Simulation summary

Crystal; System; Theory; Remark; Lower limit of log10 r_uptake(Mo(110)) − log10 r_uptake(Si3N4) at 150 °C; Upper limit of log10 of the uptake rate on Mo(110) over that on Si3N4 at 150 °C
bare Mo(110) versus amorphous Si3N4 with surface densities of 4.3 nm⁻² NH2 and 4.3 nm⁻² NH; "initial uptake of Mo(CO)6 after the inhibitor pivalic acid (100 Pa; a full layer wherever it stays), precursor at 10 Pa"; transition-state theory on r²SCAN+rVV10 (no better than guessing on published processes); "this method missed its lab check on sticking probabilities; first steps on ideal surfaces, not a film's selectivity; one patch of a glass that a learned potential made; the limits are for a further step that takes 1 s or no time; the slab has a lower form; this approach missed its lab check on selectivity; uptake on Mo(110) is rough; uptake on Si3N4 is rough"; -3.7; 9.0